Computed values

CHCHCCH(O)CH2CH2CCH* → CHCHCCH(O)CH2CH2CC* + H* on Rh(100) was studied in RPBE//rev-vdW-DF2, where its transition-state energy relative to the adsorbed reactant equals 0.72 eV.

A C atom (bonded to 2 F and C) of intact adsorbed hexafluorobutadiene on pristine β-Si3N4(0001) (0.67 nm⁻² coverage) was studied in r2SCAN ΔSCF on r2SCAN+rVV10 geometries (remark: not checked against measurements; the surface is metastable, as it has a lower form; at best metastable, as a reacted form is lower), where its C 1s BE shift due to initial-state effects (ref. C bound to 2 F and C in C4F6 vapour) equals 1.50 eV.

Al(CH3CH(CH2)CH3)Cl2 on the Al-terminated Ni2Al3(10-11) surface was studied in rev-vdW-DF2, where its d_min(Al_ads-Al_surf) equals 2.54 angstrom, its nearest surface Al distance from adsorbate Cl equals 2.38 angstrom, its Al–C bond length in the adsorbate equals 1.98 angstrom, its r_max(C–C), adsorbate-internal bonds equals 1.54 angstrom and its length of the longest Al-Cl bond within the adsorbed species equals 2.38 angstrom.

Within HISS, F-decorated O vacancy near the interface of amorphous HfO2 on amorphous Al2O3 (5.0 angstroms inside the Al2O3 (amorphous) from interface 1) (remark: one site in one model; includes a wider rearrangement of the stack; a lower state of another sort isn't counted; an unsure charge correction; a lower structure may be missing; not checked against measurements) is found to have a binding energy with respect to atomic F (positive = exothermic binding) at EF = EV of amorphous HfO2 of 2.56 eV and an Eb(F) at EF = midgap of a-HfO2 (vs. free F atom, Eb > 0 means bound) of 5.74 eV.

An F atom (bonded to Hf of the surface) of reacted HF (split into F (on Hf) and H (on O)) on amorphous HfO2 with 6.7 F per nm² (coverage 0.84 per nm²) was studied in r2SCAN on r2SCAN+rVV10 geometries (remark: one small patch, and a learned potential made the glass; the surface is metastable, as it has a lower form; other products may be lower), where its net Bader charge of the fluorine atom in the ground state equals -0.71 e, its Bader charge of F with the core hole (hole charge included) equals 0.04 e and its Bader electron gain ΔN of the adsorbate in response to core ionization (overestimates the transferred charge) equals 0.25.

Within PBE0-D3(BJ)/SMD//B3LYP-D4 with no outer waters, the aqueous conversion of [La(C2O4)2(H2O)4]⁻ (dodecahedral, singlet, ligand bound by 4 carboxyl O) to [La(C2O4)2(H2O)5]⁻ (square antiprismatic, singlet, ligand bound by 3 carboxyl O) (balanced by liquid water; ligand, in any protonation state: oxalate) (remark: not checked against measurements) is found to have a standard Gibbs free energy change at 25 °C of 15.4 kJ/mol.

Within harmonic transition-state theory on optB88-vdW//rev-vdW-DF2, the reaction SiH4* → SiH3* + H* on Ni-terminated δ-Ni2Si(100) (axes b < a < c) precovered with 2.9 PF3 per nm² (1.05 nm² cell) (remark: the same calculation in rev-vdW-DF2 missed its lab check on clean surfaces' barriers; the layer rearranges into a higher form than its reference, and a lower one may exist) is found to have a lg(k_rev/s⁻¹) at 300 °C, site-normalised, unit coverages of 11.6.

Ir interstitial migration in tantalum carbide (Fm-3m) was studied in optB86b-vdW on r2SCAN geometries (remark: not checked against measurements), where its 3D migration barrier equals 1.93 eV, its dissolution energy of Ir at the rate-limiting saddle point (reference: bulk iridium) equals 11.01 eV, its E_int − E_min, with E_int for the true interstitial and E_min for the lowest-energy form, on a host site equals 0.49 eV and its migration barrier for purely interstitial diffusion, without occupying a host lattice site equals 1.45 eV.

A Cl atom (bonded to W; one of 3 alike) of intact adsorbed WCl5 on α-cristobalite SiO2 (101) with silanol number αOH = 4.9 nm⁻² (single silanols) (0.61 nm⁻² coverage) was studied in HSE06 ΔSCF on r2SCAN+rVV10 geometries (remark: not checked against measurements; less sure, as electrons probably drifted into a level that the hole pulls down), where its Cl 2p3/2 core-electron binding energy shift (ΔCEBE) relative to Cl bound to H in an isolated HCl molecule equals -2.76 eV.

A Zn atom (bonded to 3 O; to 4 O without the defect; 1.68 Å from the defect) at an O vacancy (charge 0; the missing O was bonded to 2 In and 2 Zn; nearest metals In at 1.7 Å, Zn at 1.7 Å, In at 2.4 Å, Zn at 2.7 Å and Zn at 3.1 Å) in amorphous mixed oxide of indium, gallium and zinc in the atomic proportions 5:1:6 was studied in r²SCAN (remark: such values missed their lab check; a learned potential made the glass), where its electric quadrupole interaction constant C_Q(⁶⁷Zn) equals 29.3 MHz and its EFG tensor asymmetry equals 0.24.

Within r2SCAN on HSE06 geometries, the (Si_Al–Zr_Al) defect complex in wurtzite aluminum nitride (charge 0, spin 1, about C1 symmetry, nucleus: Zr with 5 N at 2.12 to 2.67 Å, part of the defect and with the most spin) is found to have a Voronoi spin population of the atom of 1.038 electrons.

An O vacancy (charge 0; 2.2 Å into the amorphous InGaZnO4 from the interface; nearest its centre are Ga at 1.6 Å, Zn at 1.6 Å and Zn at 1.7 Å) in a stack of amorphous SiO2 on amorphous InGaZnO4 was studied in PBEsol on HSE06 geometries (remark: atoms' shifts narrowly missed their lab check; one small model of the interface), where its defect-induced initial-state O 1s core-level shift for one atom 3.6 Å from the defect center equals 0.00 eV, its defect-induced initial-state In 3d core-level shift for one atom 3.6 Å from the defect center equals 0.09 eV, its defect-induced initial-state In 3d core-level shift for one atom 3.7 Å from the defect center equals -0.06 eV and its defect-induced initial-state Zn 2p core-level shift for one atom 3.8 Å from the defect center equals 0.06 eV.

Within LAK on r2SCAN geometries, an O atom (bonded to 2 In and 1 Ga at 1.86 to 2.14 Å) in In-Ga-O in the amorphous phase (In:Ga at. ratio 2:1) (undefected host, quenched structure no. 8) (remark: such values missed their lab check; a learned potential made the glass) is found to have a ¹⁷O QCC (C_Q) of 4.98 MHz.

A Zn atom (bonded to 4 O; 2.49 Å from the defect) at interstitial H (charge -1; as H on metal; nearest metals Zn at 1.7 Å, Zn at 1.9 Å, Zn at 2.5 Å, Zn at 2.8 Å and Zn at 3.1 Å) in amorphous mixed oxide of indium, gallium and zinc in the atomic proportions 2:1:3 was studied in LAK on r2SCAN geometries (remark: such values missed their lab check; a learned potential made the glass; usually not the lowest form at this charge; includes a lasting rearrangement of the glass), where its electric quadrupole interaction constant C_Q(⁶⁷Zn) equals -16.0 MHz.

The ligand transfer F* + AlCl2(CH3) → Cl* + AlFCl(CH3), which hands Cl to a top Sn atom (originally bonded to 5 O and 1 F) on surface-fluorinated rutile-type SnO2(110) with an areal F density of 9.3 nm⁻² (lateral cell area of 1.29 nm²) was studied in RPBE//r2SCAN+rVV10 (remark: not checked against measurements; sensitive to the slab's thickness; the product has a lower form), where its reaction energy at infinite separation of both reactants and products equals 1.40 eV and its E_des of the gaseous product equals 1.72 eV.

Within ωB97X-D3(BJ), the transition state of the gas-phase silylation ScCl3 + Si2Cl6 → Sc(SiCl3)Cl2 + SiCl4 (singlet path) is found to have a Si-Cl distance (forming bond) of 2.07 angstrom and a Mayer bond index for the forming Si-Cl bond of 1.08.

Within GGA-PBEsol, polar orthorhombic (Pca21) Hf0.5Zr0.5O2 with Al on 6.25% of the cation sites and Cl on 3.12% of the anion sites (fully relaxed, one Hf15Zr15Al2O62Cl2 SQS, uniform shift-across (SA) switching path through Pbcm, O passing through the cation planes) (remark: not checked against measurements) is found to have a transition-state energy for polarization switching, relative to the initial polar state of 134.5 meV per formula unit, a relative energy of the reversed state (initial state = 0, dopants not redistributed) of 0.6 meV per formula unit and a half of the polarisation reversal 2P_s along the c-axis of 73.2 μC cm⁻².

Within ωB97M-V/SMD//B3LYP-D4, the conversion of CH3C(O)OOH and SiH(NH2)2(SiH3) to CH3COOH and SiH(NH2)2(OSiH3) in an aqueous medium (solutes in molecular (undissociated) form, 1 M in pure water, implicit solvation only) (remark: checked against only a few measurements) is found to have a Gibbs free energy of reaction at 25 °C of -547.9 kJ/mol and a ΔrE (electronic) of -558.0 kJ/mol.

Within LC-ωPBE-D3(BJ)/SMD//B3LYP-D4, HF2⁻-mediated Si–Ge bond scission in the SiGe model cluster Si(OH)2F-GeH3 in water (3 additional explicit H₂O, etchant at 1 mol L⁻¹, associative reaction path) (remark: this method missed its lab check; the change with temperature is unreliable; ωB97M-V's barriers for Ge and SiGe are far above those from measured etch rates) is found to have a log10 of the per-bond transition state theory rate in s⁻¹ at 80 °C in 1 M etchant of 1.2.

Within PBE0-D3(BJ)/SMD//B3LYP-D4, OH⁻-mediated Ge–Si bond scission in the SiGe model cluster GeH(SiH3)F-SiH3 in water (3 additional explicit H₂O, etchant at 1 mol L⁻¹, associative reaction path) (remark: this method missed its lab check; ωB97M-V's barriers for Ge and SiGe are far above those from measured etch rates) is found to have a Δ‡G at 25 °C (greatest increase from the reactants or any preceding local minimum) of 104.6 kJ/mol and a log10 of the per-bond transition state theory rate in s⁻¹ at 25 °C in 1 M etchant of -5.5.

Within RPBE, diffusion of the pair of substitutional P and a vacancy on Si sites in bulk fluorite CoSi2 (remark: not checked against measurements) is found to have an activation barrier for migration of 1.77 eV.

Within DD-PBE0, F on O's site in amorphous InGaZnO4 of low density (5.24 g/cm³) (mean over sites, Fermi level at the conduction band minimum, against ½F2 and ½O2) (remark: a learned potential made the glass; not checked against measurements) is found to have a ΔEf (charge +1) of -0.19 eV.

cyclo[CCCCHCHCH]_ads → cyclo[CCCCCHCH]_ads + H_ads at the Si/Ti-terminated Ti5Si3(0001) surface was studied in rev-vdW-DF2 (remark: not checked against measurements; the program warned about an electronic state), where its reaction energy with each species adsorbed separately equals 0.30 eV.

La on Al's site in Al8SbAs7 (F-43m) (an ordered alloy, on the 16e site with 4 As neighbours at a mean 2.48 Å, with the pure elements as reservoirs) was studied in HSE (remark: a lower state may be missing; a hybrid suits this metal reservoir poorly; not checked against measurements), where its ΔHf (EF = E_VBM + Eg/2) equals -0.13 eV, its most stable charge state with the Fermi level at midgap equals 0.00 e and its E_form at the VBM (q = 0) equals -0.13 eV.

Dissolved Cr in TaN (P-62m) (rich limits set by the pure elements or spontaneous vacancies, ignoring other compounds) was studied in PBEsol on r2SCAN geometries (remark: not checked against measurements; may not be converged with the cell's size; this route is in doubt), where its Ta-rich equilibrium activation enthalpy of interstitial diffusion, with its most stable site as the zero of energy equals 6.78 eV and its N-rich equilibrium activation enthalpy of interstitial diffusion, with its most stable site as the zero of energy equals 9.47 eV.

The (Sc_Si–O_i) defect complex in 4H-silicon carbide (4H polytype, charge 0, spin 1/2, on the quasi-cubic site of Si, about Cs symmetry, nucleus: C with 4 Si at 1.88 to 1.89 Å, 2.87 Å from the atom with the most spin, mean of 2 alike) was studied in r2SCAN on HSE06 geometries, where its Voronoi spin population of the atom equals 0.044 electrons.

an As vacancy with added 2 F near the interface of Al2O3 on As-terminated GaAs(001) (0.7 Å into the GaAs from interface 1, the upper As-terminated (001) face of GaAs against Al2O3) was studied in HISS (remark: one site in one model; includes a wider rearrangement of the stack; the defect moves or rebonds away from this site; the same calculation in HSE06 missed its lab check), where its E(+1/-1) − EV, with EV of GaAs equals 1.13 eV.

gaseous La(iPrCp)2 (name: bis(isopropylcyclopentadienyl)lanthanum) was studied in G0W0@ωB97X-D3(BJ)//ωB97X-D3(BJ) (remark: not checked against measurements), where its binding energy of occupied level 1 counted down from the HOMO, degenerate levels counted once equals 4.4 eV, its binding energy of occupied level 2 counted down from the HOMO, degenerate levels counted once equals 7.7 eV, its binding energy of occupied level 3 counted down from the HOMO, degenerate levels counted once equals 8.0 eV, its binding energy of occupied level 4 counted down from the HOMO, degenerate levels counted once equals 8.4 eV, its binding energy of occupied level 5 counted down from the HOMO, degenerate levels counted once equals 11.5 eV and its binding energy of occupied level 6 counted down from the HOMO, degenerate levels counted once equals 11.5 eV.

The (Au_Si–Na_i) defect complex in silicon-I (total spin moment of 1 μB in the +1 charge state and 0 μB in the 0 charge state) was studied in DD-r2SCAN (remark: the spin is unsure; from an extrapolated curve; such barriers missed their lab check, and real ones can be far lower), where its classical barrier for hole capture at charge state 0 (configuration-coordinate diagram) equals 0.07 eV.

Within r²SCAN, the point defect Cd_Ru in ruthenium aluminide (Pm-3m) is found to have a net Bader charge of cadmium of -0.50 e, a Cd site moment, m(Cd) of 0 μB, a V_rel of 6.3 Å3, a d_min(Cd-Al) of 2.74 angstrom and a d_min(Cd-Ru) of 2.93 angstrom.

Within harmonic transition-state theory on optB88-vdW//rev-vdW-DF2, the reaction Hf(MeCp)2(NH)* → Hf(MeCp)2* + NH* on Hf/N-terminated HfN(100) (remark: the same calculation in rev-vdW-DF2 missed its lab check on barriers; an adsorbate's ring lies on the surface, and has nearly left its metal; the barrier may be far too high, as the path may not begin at the reactant's lowest pose) is found to have a log10 of the rate constant of the forward reaction in s⁻¹ at 200 °C of -11.0, a log10 of the rate constant of the forward reaction in s⁻¹ at 300 °C of -6.8 and a log10 of the rate constant of the forward reaction in s⁻¹ at 400 °C of -3.8.

Within one-shot HSE06 on r2SCAN+rVV10 orbitals and geometries, a free-standing (010) film of 6 cation layers cut from non-polar orthorhombic (Pbcn) ZrO2 (indexed on a 5.0 × 5.6 × 5.2 Å cell, with 1 H2O taken up on each face per 26 Å² cell) (remark: the same calculation in r2SCAN+rVV10 missed its lab check; the Pbcn crystal isn't quite a minimum; the bare film is only metastable; it may have no barrier to the lower form; only metastable) is found to have an average adsorption energy E_ads per H2O molecule, referenced to the clean slab (negative if favourable) of -3.124 eV.